First-principles data

HoMgSn in I4/mmm | DFT-r2SCAN | worst-axis ρ<sub>0λ</sub> 55.3 ×10⁻¹⁶ Ω m²